compound & space group & functional & energy of mixing from Sr2Ag2ZrS5 and Sr2Ag2ZrSe5 in the C2/m structure [meV/atom] \\
\hline
Ag2 S2 Se3 Sr2 Zr1 & #12 & HSE06 hybrid DFT & 6.517 \\